Computed values

Within PBEsol ΔSCF on r2SCAN+rVV10 geometries, an N atom (in H3N2; bonded to 2 H and N, and to Pt of the surface) of the adsorbed product of the step N2H4 → NHNH2* + H* (N2H4 dissociates at a bond to H) on clean Pt(111) surface (at a coverage of 0.94/nm²) (remark: not checked against measurements; the program warned about the relaxation's electronic state; the product may have lower forms) is found to have a N 1s binding energy shift with respect to N bound to 2 H and another N in gaseous N2H4 (adsorbate-free surface's work function added) of 0.53 eV.

Within HSE06 ΔSCF on r2SCAN geometries, a nitrogen-site vacancy next to beryllium on the boron site in hexagonal BN (at the measured lattice, charge -2, atom: N with 2 B at 1.40 to 1.41 Å and 1 Be at 1.60 Å, 1.6 Å from the defect) (remark: such values missed their lab check) is found to have a ΔEB(N 1s) relative to the perfect crystal of -3.32 eV.

Within r2SCAN ΔSCF on r2SCAN+rVV10 geometries, an N atom (in N2, which has no bond to the surface; bonded to N; one of 2 alike) of reacted N2O (split into N2 (with no bond to the surface) and O (on Ga)) on bare GaAs(110) (coverage 0.74 per nm²) (remark: not checked against measurements; other products may be lower; less sure, as electrons probably drifted into a level that the hole pulls down; a charge-transfer final state, so the main line may lie higher) is found to have a N 1s core-level shift with respect to N bound to another N in gaseous N2O of -2.32 eV and a N 1s binding-energy shift due to final-state effects (relative to N bonded to N in N2O gas) of -3.09 eV.

Within HSE06 ΔSCF on r2SCAN+rVV10 geometries, an N atom (in a molecule with no bond to the surface; bonded to 2 C and Ta; N-C 1.44 to 1.45 Å, N-Ta 2.03 Å; one of 4 alike) of intact adsorbed Ta(NMe2)5 on α-Al2O3 (0001) (hydroxylated, bridging OH: 15.3 nm⁻²) (at a coverage of 0.73/nm²) (remark: not checked against measurements) is found to have a ΔBE(N 1s) referenced to N with 2 C neighbors and one Ta neighbor in gaseous Ta(NMe2)5, 4-atom average of -0.79 eV.

An N atom (bonded to 5 Ta at 2.08 to 2.22 Å; 2.1 Å from the defect's centre; 1.5 Å into the electrode from the electrode's outer plane) at interstitial H (3.2 Å into the electrode from the electrode's outer plane) in a stack of TaN(001)/amorphous HfO2/TaN(001) with an excess of 4.8 O atoms nm⁻² was studied in PBEsol ΔSCF on r2SCAN geometries (remark: atoms' shifts narrowly missed their lab check; one small model of the interface; the stack has a lower, rebuilt form), where its N 1s chemical shift relative to the same atom in the absence of the defect equals -0.82 eV, its initial-state contribution to the N 1s core-level shift relative to the same atom without the defect equals -0.94 eV and its N 1s chemical shift due to final-state effects, relative to the same atom in the defect-free system equals 0.12 eV.

Within r2SCAN ΔSCF on r2SCAN+rVV10 geometries, an N atom (bonded to 3 C, and to Ta of the surface) of intact adsorbed NMe3 on bare cubic TaN(100), distorted (coverage 0.65 per nm²) (remark: not checked against measurements; the thin slab distorts; the surface is metastable, as it has a lower form; the slab is probably too thin, so it may be 0.4 eV off; the hole is probably overscreened in this small cell) is found to have a core-level N 1s binding-energy shift (relative to N bonded to 3 C in gaseous NMe3, after adding the adsorbate-free surface's work function) of 0.06 eV and a final-state (screening) part of the N 1s shift (relative to N bonded to 3 C in gaseous NMe3, after adding the adsorbate-free surface's work function) of -2.36 eV.

Within HSE06 ΔSCF on r2SCAN+rVV10 geometries, an N atom (bonded to 2 H and N, and to Ga of the surface; donating an H bond to N; one of 2 alike) of intact adsorbed N2H4 on bare (10-10) face of GaN (at a coverage of 1.01/nm²) (remark: not checked against measurements) is found to have a ΔEB(N 1s) relative to N coordinated by 2 H and one N in N2H4 gas of 0.50 eV.

Within PBEsol ΔSCF on r2SCAN+rVV10 geometries, an N atom (in C2H6N; bonded to 2 C, and to Ti of the surface) of the adsorbed product of the step Ta(NMe2)5 → Ta(NMe2)4* + NMe2* on TiO2(101) (anatase, clean surface) (at a coverage of 0.86/nm²) (remark: not checked against measurements; the product may have lower forms) is found to have a ΔBE(N 1s) referenced to N with 2 C neighbors and one Ta neighbor in gaseous Ta(NMe2)5, 5-atom average of 0.11 eV.

An N atom (in ClH2NOV; bonded to 2 H and V; donating an H bond to O) of the adsorbed product of the step O-VOCl2* + NH3 → O-VOCl(NH2)* + HCl (earlier: VOCl3 binds at O-H and loses Cl as HCl) on α-cristobalite SiO2(101) surface with 4.9 single silanol groups per nm² (at a coverage of 0.61/nm²) was studied in PBEsol ΔSCF on r2SCAN+rVV10 geometries (remark: not checked against measurements; the product may have lower forms), where its shift in N 1s core ionisation energy relative to nitrogen attached to 3 H in NH3 gas equals -1.36 eV.

Within PBEsol ΔSCF on r2SCAN+rVV10 geometries, an N atom (in C6H19N3OTa; bonded to 2 C and Ta; one of 3 alike) of the adsorbed product of the step O-Ta(NMe2)4* + H2O → O-Ta(NMe2)3(OH)* + HNMe2 (earlier: Ta(NMe2)5 binds at O-H and loses NMe2 as HNMe2) on non-crystalline Ta2O5 carrying 4.7 OH per nm² of surface (at a coverage of 0.79/nm²) (remark: not checked against measurements; one small patch, and a learned potential made the glass; the surface is metastable, as it has a lower form; the product may have lower forms) is found to have a ΔBE(N 1s) referenced to N with 2 C neighbors and one Ta neighbor in gaseous Ta(NMe2)5, 5-atom average of -0.04 eV.

An N atom (bonded to H, C and Si, and to Zr of the surface) of intact adsorbed SiH2(NHtBu)2 on bare monoclinic-phase ZrO2 (-111) substrate (at a coverage of 0.75/nm²) was studied in HSE06 ΔSCF on r2SCAN+rVV10 geometries (remark: not checked against measurements), where its core-level N 1s binding-energy shift (relative to N bonded to H, C and Si in gaseous SiH2(NHtBu)2) equals 0.08 eV.

Within HSE06 ΔSCF, an N atom (bonded to 3 Si at 1.75 to 1.86 Å; 3.3 Å from the defect's centre; 2.8 Å into the amorphous Si3N4 from the interface at the N face (000-1) of GaN) at interstitial H (charge +1; 0.2 Å into the amorphous Si3N4 from the interface at the N face (000-1) of GaN) in a stack of GaN capped with Si3N4 on its polar surfaces (remark: atoms' shifts narrowly missed their lab check; one small model of the interface) is found to have a N 1s chemical shift relative to the same atom in the absence of the defect of 0.32 eV.

Within PBEsol ΔSCF on HSE06 geometries, an N atom (bonded to 4 Ga at 1.88 to 1.98 Å; 3.2 Å from the defect's centre; 1.6 Å into the GaN from the interface at the Ga face (0001) of GaN) at an N vacancy with added F (charge +2; 1.6 Å into the GaN from the interface at the Ga face (0001) of GaN) in a stack of Al0.25Ga0.75N grown pseudomorphically on GaN(0001) (remark: atoms' shifts narrowly missed their lab check; one small model of the interface; the alloy is an ordered stand-in) is found to have a N 1s chemical shift relative to the same atom in the absence of the defect of 0.82 eV, an initial-state contribution to the N 1s core-level shift relative to the same atom without the defect of 0.85 eV and a N 1s chemical shift due to final-state effects, relative to the same atom in the defect-free system of -0.03 eV.

Within PBEsol ΔSCF on r2SCAN+rVV10 geometries, an N atom (in C3H9AlN; bonded to 3 C and Al) of reacted AlH3(NMe3) (split into C3H11AlN (on Ir and O) and H (on Ir)) on Ir(111) slab with a p(2×2) array of O adatoms in threefold fcc positions (¼ monolayer) (at a coverage of 0.98/nm²) (remark: not checked against measurements; other products may be lower; the hole is probably overscreened in this small cell) is found to have a core-level N 1s binding-energy shift (relative to N bonded to 3 C and Al in gaseous AlH3(NMe3), after adding the adsorbate-free surface's work function) of 0.72 eV.

A lithium interstitial next to nitrogen on the oxygen site in monoclinic Ga2O3 (charge 0, on the O site with 4 Ga at 1.87 to 2.07 Å, atom: N with 4 Ga at 1.86 to 1.98 Å, part of the defect) was studied in HSE06 ΔSCF on r2SCAN geometries (remark: such values missed their lab check), where its N 1s BE shift referenced to the nitrogen-on-oxygen defect with charge -1 equals 0.57 eV.

An N atom (bonded to 3 C and Al) of intact adsorbed AlH3(NMe3) on clean Mo(110) surface (at a coverage of 0.89/nm²) was studied in PBEsol ΔSCF on r2SCAN+rVV10 geometries (remark: not checked against measurements; at best metastable, as a reacted form is lower; the hole is probably overscreened in this small cell), where its core-level N 1s binding-energy shift (relative to N bonded to 3 C and Al in gaseous AlH3(NMe3), after adding the adsorbate-free surface's work function) equals 0.17 eV.

Within HSE06 ΔSCF on r2SCAN geometries, N on P's site next to Si on In's site in zinc-blende InP (F-43m) (charge +1, atom: N with 1 Si at 1.79 Å and 3 In at 2.39 Å, part of the defect) (remark: such values missed their lab check; one k-point can split like atoms by about 0.3 eV) is found to have a N 1s BE shift referenced to the nitrogen-on-phosphorus defect with charge 0 of 0.69 eV.

An N atom (in C6H19AlN3; bonded to H, 2 C and Al; donating an H bond to O) of reacted Al(NMe2)3 (turned into C6H19AlN3 (with H from the slab, on Hf and O)) on non-crystalline HfO2 carrying 6.7 OH per nm² of surface (at a coverage of 0.84/nm²) was studied in HSE06 ΔSCF on r2SCAN+rVV10 geometries (remark: not checked against measurements; one small patch, and a learned potential made the glass; other products may be lower), where its N 1s core-level shift vs. N bonded to 2 C and Al in gaseous tris(dimethylamido)aluminum equals 1.98 eV.

Within RPBE ΔSCF on r2SCAN+rVV10 geometries, an N atom (in NH2; bonded to 2 H, and to 2 Cu of the surface; one of 2 alike) of the adsorbed product of the step N2H4 → NH2* + NH2* (N2H4 dissociates at its N-N bond) on clean Cu(100) surface (at a coverage of 0.99/nm²) (remark: not checked against measurements; the product may have lower forms) is found to have a N 1s binding energy shift with respect to N bound to 2 H and another N in gaseous N2H4 (adsorbate-free surface's work function added) of -3.89 eV.